DFT results

Formula, Space group, Theory, Result
C8H3NOS2, P21/c, r²SCAN+rVV10, valence-band separation Ev1 − Ev2 0.00 eV
Sc2FeIr9, P4/mmm, r²SCAN with spin–orbit coupling, magnetocrystalline anisotropy constant 1.74 MJ/m³; magnetocrystalline energy 1.9 meV per magnetic atom
LiTi2Cl6, #12, r²SCAN+U+rVV10, ⟨μ_spin(Ti)⟩ including induced moments 1.5 μ_B
CsK3Tl2Br6, #12, r²SCAN+rVV10, formation energy per atom -1.62 eV/atom
LiGaCl4, #82, r²SCAN+rVV10, formation energy per atom -1.66 eV/atom
KInSe, #63, r²SCAN+rVV10 shifted to the HSE06 gap, refractive index along the a axis at 589 nm 2.69; refractive index along the b axis at 589 nm 2.70; refractive index for 589 nm light polarised parallel to the c-axis 1.01
Mg5AgGa4, #123, r²SCAN, formation energy per atom -0.13 eV/atom
Tl2MgSn2S6, #12, r²SCAN+rVV10, closest Sn–S contact distance 2.56 Å; closest Mg–S contact distance 2.62 Å; closest Tl–S contact distance 3.16 Å
K4LaNp3S8, #166, r²SCAN+rVV10, average atomic basin volume of potassium from Bader analysis 21.1 Å^3; average atomic basin volume of lanthanum from Bader analysis 21.1 Å^3; average atomic basin volume of neptunium from Bader analysis 21.5 Å^3; average atomic basin volume of sulfur from Bader analysis 33.6 Å^3
BaRuGe2, #11, r²SCAN, Vzz at the Ba nucleus -2.22 ×10²¹ V/m²; asymmetry parameter η of the Ba EFG tensor 0.16; magnitude of CQ(Ba) 12.7 MHz; highest nuclear quadrupole resonance frequency of barium 6.36 MHz; Vzz at the Ru nucleus -1.68 ×10²¹ V/m²; asymmetry parameter η of the Ru EFG tensor 0.55
Sr5AuZn2, #140, r²SCAN, hyperbolic spectral bandwidth Δ(ħω) 0.00 eV; average imaginary part of the interband relative permittivity (800–2500 nm) 35
Ba3Si2As4, #15, r²SCAN+rVV10, electron effective mass m* 0.42 mₑ
Cs2NiU3O12, #166, HSE, calculated minimum direct band gap 2.38 eV; calculated band gap including spin-orbit coupling 2.04 eV; calculated lowest direct energy gap with spin–orbit effects 2.19 eV
SrCaCr(PO4)2, #2, r²SCAN+U, stiffness coefficient c45 9.1 GPa; stiffness coefficient c46 -10.2 GPa; stiffness coefficient c56 10.8 GPa
Ca5Zn4Sn, P4/mmm, r²SCAN, interband imaginary permittivity ε″ at 3 eV 6.3; interband imaginary permittivity ε″ at 5 eV 3.9
YMg2Ga4, #15, r²SCAN, average atomic basin volume of yttrium from Bader analysis 17.2 Å^3; average atomic basin volume of magnesium from Bader analysis 7.1 Å^3; average atomic basin volume of gallium from Bader analysis 27.1 Å^3
Sc2GeO5, C2/c, r²SCAN shifted to the HSE06 gap, refractive index along the b axis at 589 nm 1.90; n at 589 nm along the indicatrix axis 50° from the crystallographic c axis 1.90; RI at 589 nm (vibration direction 20° from a) 1.94
Ti5Mo, P-1, r²SCAN, Vzz at the Mo nucleus -6.88 ×10²¹ V/m²; asymmetry parameter η of the Mo EFG tensor 0.11; magnitude of CQ(Mo) 3.66 MHz; highest nuclear quadrupole resonance frequency of molybdenum 1.09 MHz
Ba3Mg4Zn4, I-43m, r²SCAN, average QTAIM charge of Ba 1.11 e; average QTAIM charge of Mg 1.18 e; average QTAIM charge of Zn -2.01 e
CaPdO3, Imma, r²SCAN shifted to the HSE06 gap, refractive index along the a axis at 589 nm 4.33; refractive index along the b axis at 589 nm 4.35; refractive index for 589 nm light polarised parallel to the c-axis 4.95
Pd2HfSb, #194, r²SCAN, ε1 at 633 nm 9.1; ε2 at 633 nm 18
barite-type EuSO4, -, r²SCAN, electron effective mass along b 0.48 mₑ; me*[100] 0.51 mₑ; effective mass of electrons along the crystallographic c axis 0.55 mₑ
Ti5GaAl2, #139, r²SCAN, C_abs/V of a small sphere in water (400–700 nm) 15 μm²/μm³; C_abs/V of a small sphere in water (700–1350 nm) 4.8 μm²/μm³
K4LaPu3O12, #139, r²SCAN, closest Pu–O contact distance 1.96 Å; closest La–O contact distance 2.34 Å; closest K–O contact distance 3.06 Å